Crystal; Symmetry; Case; Theory; ΔEf [eV per atom]
ClCoCs2CuS2; I-4m2; -; r2SCAN meta-GGA; -1.18
intermetallic CeIr5; F-43m; -; r2SCAN meta-GGA; -0.07
LaCuZn4Si2; P4/mmm; -; r2SCAN meta-GGA; -0.35
sodium bismuth scandium fluoride (Na2Bi2Sc3F17); P-1; no spin; r2SCAN+rVV10; -3.50
iron nitride (Fe9N8); R3m; -; r2SCAN meta-GGA; -0.05
hafnium zirconate; P2_1/m; -; r2SCAN meta-GGA; -3.67
mercury tin fluoride (Hg3SnF6); C2/m; -; r2SCAN meta-GGA; -1.94
lanthanum rhodium carbide (LaRhC2); P4_1; -; r2SCAN meta-GGA; -0.45